rutile iridium(IV) oxide by RPBE + Boltzmann transport (remark: the same calculation in r2SCAN missed its lab check) -> electrical resistivity due to phonon scattering at 673 K, current along a 27.8 micro-ohm cm, c-axis phonon-limited resistivity at 673 K 45.7 micro-ohm cm, phonon-limited electrical resistivity at 673 K, averaged over directions 32.0 micro-ohm cm
calcium nickel nitride [#131] by RPBE + Boltzmann transport (remark: the same calculation in r2SCAN missed its lab check) -> electrical resistivity due to phonon scattering at 673 K, current along a 8.32 micro-ohm cm, c-axis phonon-limited resistivity at 673 K 361 micro-ohm cm, phonon-limited electrical resistivity at 673 K, averaged over directions 12.3 micro-ohm cm
C40 tantalum disilicide [#180] by PBEsol + Boltzmann transport (remark: the same calculation in r2SCAN missed its lab check) -> electrical resistivity due to phonon scattering at 673 K, current along a 100 micro-ohm cm, c-axis phonon-limited resistivity at 673 K 56.8 micro-ohm cm, phonon-limited electrical resistivity at 673 K, averaged over directions 79.8 micro-ohm cm
orthorhombic palladium monosilicide by r²SCAN with spin–orbit coupling + Boltzmann transport (remark: the same calculation in r2SCAN missed its lab check) -> electrical resistivity due to phonon scattering at 673 K, current along a 29.7 micro-ohm cm, ρb(673 K), phonon-limited 41.8 micro-ohm cm, c-axis phonon-limited resistivity at 673 K 39.3 micro-ohm cm, phonon-limited electrical resistivity at 673 K, averaged over directions 36.1 micro-ohm cm
hcp Pb [P63/mmc] by r²SCAN + Boltzmann transport (remark: the phonons aren't converged; the lattice has imaginary phonons at 295 K in one or more functionals; the mean free path is too short for Boltzmann transport to be reliable) -> electrical resistivity due to phonon scattering at 673 K, current along a 63.4 micro-ohm cm, c-axis phonon-limited resistivity at 673 K 56.9 micro-ohm cm, phonon-limited electrical resistivity at 673 K, averaged over directions 61.1 micro-ohm cm
Pd₅AgP [#123] by r²SCAN + Boltzmann transport (remark: this method missed its lab check) -> electrical resistivity due to phonon scattering at 673 K, current along a 21.5 micro-ohm cm, c-axis phonon-limited resistivity at 673 K 25.6 micro-ohm cm, phonon-limited electrical resistivity at 673 K, averaged over directions 22.7 micro-ohm cm
LaPt [#63] by PBEsol + Boltzmann transport (remark: the same calculation in r2SCAN missed its lab check) -> electrical resistivity due to phonon scattering at 673 K, current along a 38.4 micro-ohm cm, ρb(673 K), phonon-limited 49.7 micro-ohm cm, c-axis phonon-limited resistivity at 673 K 27.6 micro-ohm cm, phonon-limited electrical resistivity at 673 K, averaged over directions 36.4 micro-ohm cm
D023 Al3Zr [I4/mmm], D023 structure by r²SCAN + Boltzmann transport (remark: this method missed its lab check) -> electrical resistivity due to phonon scattering at 673 K, current along a 21.4 micro-ohm cm, c-axis phonon-limited resistivity at 673 K 42.3 micro-ohm cm, phonon-limited electrical resistivity at 673 K, averaged over directions 25.6 micro-ohm cm